First-principles data

At the PBEsol level, B solute at a Σ27 [1-10](115) symmetric tilt GB in FCC Cu (one solute per 1.00 nm² of boundary area) (remark: only its sign in r2SCAN was checked against measurements) shows a Rice-Wang change in the work of separation per solute atom (negative if embrittling) (solute at its most stable site on either fracture surface) of -0.02 eV.
According to RPBE, Ga impurity in the Σ5 (001) twist GB of bcc Mo (one solute per 0.99 nm² of boundary area) (remark: only its sign in r2SCAN was checked against measurements) has a Rice-Wang change in the work of separation per solute atom (negative if embrittling) (solute left where the cleavage finds it) of -1.00 eV.